Cu₂AuIn (Pmmn) was studied in r2SCAN, where its absorption of a small sphere in water (400 to 700 nm) equals 22 μm²/μm³ and its absorption of a small sphere in water (700 to 1350 nm) equals 1.7 μm²/μm³.
Within r2SCAN, BaCu₄F₁₂ (Im-3m) is found to have an absorption of a small sphere in water (400 to 700 nm) of 26 μm²/μm³ and an absorption of a small sphere in water (700 to 1350 nm) of 21 μm²/μm³.
Ba₂Au₃Ga₆ (P-62m) was studied in r2SCAN, where its absorption of a small sphere in water (400 to 700 nm) equals 18 μm²/μm³ and its absorption of a small sphere in water (700 to 1350 nm) equals 4.9 μm²/μm³.
NpB₆ (Pm-3m) was studied in r2SCAN, where its absorption of a small sphere in water (400 to 700 nm) equals 17 μm²/μm³ and its absorption of a small sphere in water (700 to 1350 nm) equals 5.8 μm²/μm³.